First-principles data

We ran DFT-HSE06 on interstitial Fe in MgAl2O4 spinel [Fd-3m] (remark: a lower state may be missing; less sure for a partly filled d or f shell; the host's gap may be too narrow; this method missed its lab check) and found that its transition level above valence band (0/-1) is 6.84 eV and its transition level below conduction band (0/-1) is 0.34 eV.
We ran DFT-r2SCAN on Mg/Nb co-substituted HfO₂ (monoclinic, P21/c) with cation fractions of 6.25% and 12.5%, respectively (zero pressure, one Hf₂₆Nb₄Mg₂O₆₄ SQS) (remark: not checked against measurements) and found that its energy relative to the polar Pca21 phase is -73.2 meV per formula unit.
When Ta incorporated on the C sublattice (TaC) in 4H-carborundum (RTA solution at 300 K, 4H lattice with 1·10²⁰ cm⁻³ Ta_C(k) centers, off-site geometry, q = +2, 1 unpaired electron each, ignoring phonon scattering by electrons and holes) is calculated with PBEsol (partly with r2SCAN force constants) + T-matrix and Boltzmann transport (remark: the same calculation in r2SCAN missed its lab check on dopants that give free carriers; the defect's scattering is probably a little low; leaves out scattering by the defect's spin or reorientation; from a small supercell, whose images affect the defect strongly), the phonon frequency (below which 50% of the heat is carried) is 2.0 THz and the phonon mean free path (below which 50% of the heat is carried) is 530 nm.
When one triplet O2 molecule in amorphous Zr2Al2O7 (at one cell's bottleneck, in a ring of 4 Al, 3 Zr and 7 O atoms, centred 1.49 Å from the nearest atom of the undisturbed glass, closest contact O to Al 2.04 Å) is calculated with transition-state theory on r2SCAN+rVV10 (remark: not checked against measurements; a learned potential made the glass; bonds of the glass change; the search can miss sites where the gas takes an electron or reacts; for the intact gas, which may also react with the glass; the gas is partly an ion, which semilocal DFT favours; a lower path may be missing; uncertain by an order of magnitude or more; a real film may be far more permeable), the log10 of the permeability in mol/(m s Pa) (that cell's, dilute gas, 25 °C) is -89.9, the log10 of the permeability in mol/(m s Pa) (that cell's, dilute gas, 200 °C) is -62.4 and the log10 of the permeability in mol/(m s Pa) (that cell's, dilute gas, 400 °C) is -48.5.
We ran DFT-HSE06 on an O vacancy near the interface of HfO2/SiO2 on Si(001) (model 2) (4.6 Å into the amorphous HfO2 from interface 3, the second interface of SiO2 with HfO2, at a site bonded to 3 Hf, Fermi level at the VBM of Si, against O2 molecules) (remark: one site in one model; not converged with the cell's size; not checked against measurements) and found that its formation energy (charge +1) is 5.43 eV.
When an S atom (bonded to 2 H, and to Si of the surface) of intact adsorbed H2S on bare β-Si3N4(10-10) (coverage 0.76 per nm²) is calculated with r2SCAN+rVV10, the bond length S-H is 1.35 Å, the bond length S-Si (to the surface) is 2.37 Å and the height above the adsorbate-free surface's top heavy atom is 2.6 Å.
We ran DFT-r2SCAN on an interstitial Ti atom in amorphous hydrogenated silicon nitride, a-SiN:H, containing 20 at.% H (q = +3, EF = Eg/2 above the VBM, average of the lowest-energy sites of all cells) (remark: not checked against measurements; the glass is a bond-switching model) and found that its solution energy (against bulk Ti) is 2.46 eV and its solution energy (against a free Ti atom) is -2.18 eV.
When an As atom (bonded to 1 Ga at 2.41 Å, 1 Al at 2.56 Å and 1 In at 2.69 Å; 4.2 Å from the defect's centre; 0.6 Å into the In0.5Ga0.5As from the interface) at an As dangling bond (backed by one As, one Ga and one In) with S in place of the As (charge -2; 1.0 Å into the In0.5Ga0.5As from the interface) in a stack of Al2O3 on As-terminated In0.5Ga0.5As(001) is calculated with PBEsol ΔSCF on HSE06 geometries (remark: atoms' shifts narrowly missed their lab check; one small model of the interface; the alloy is an ordered stand-in; includes a wider rearrangement of the stack), the core-level As 3d binding-energy shift (relative to the same atom without the defect) is -1.00 eV, the initial-state part of the As 3d shift (relative to the same atom without the defect) is -1.04 eV and the final-state (screening) part of the As 3d shift (relative to the same atom without the defect) is 0.04 eV.